Simulation summary

monoclinic HfO2 (P21/c), Zr substitutional on Hf complexed with a Ti substitutional on Hf, charge -2, spin 1, about C1 symmetry, nucleus: Zr with 7 O at 1.96 to 2.31 Å, part of the defect, 3.91 Å from the atom with the most spin by DD-PBE0 on HSE06 geometries (remark: hardly checked against measurements for such a metal; the isotropic part lacks core polarization) → ⁹¹Zr dipolar hyperfine term T (A∥ = a_iso + 2T) 0.45 MHz
12.8 Cl atoms nm⁻² on initially bare CoSi2(111) ending in a Si-Co-Si trilayer, reaction 1/2 Cl2(g) → Cl(surface), 1.10 nm² cell by rev-vdW-DF2//r2SCAN+rVV10 (remark: not checked against measurements; a rebuilt layer, which a real surface needn't reach) → average reaction energy from zero to this coverage -1.70 eV, avg. reaction energy, initial coverage 8.2 nm⁻², final coverage as stated -1.01 eV